[r²SCAN] Mg2Cr8Ir4Pd9Ag in P4/mmm, (001)-oriented surface (remark: on the Mg2PdAg side of (001), C next to Pd, O to Ag and Mg): energy barrier for CO2 dissociation from the molecularly adsorbed state (r²SCAN) = 0.85 eV, CO2 dissociation TS energy (r2SCAN) = 0.00 eV, E_ads(dissociated CO2, adjacent fragments, r2SCAN) = -0.54 eV
[r²SCAN] NaLiRh5CuAu4In20 in Cm, (100) surface (remark: on the NaRhAuIn4 side of (100), C next to Rh, O to In and Na): energy barrier for CO2 dissociation from the molecularly adsorbed state (r²SCAN) = 1.02 eV, CO2 dissociation TS energy (r2SCAN) = -0.03 eV, E_ads(dissociated CO2, adjacent fragments, r2SCAN) = -1.23 eV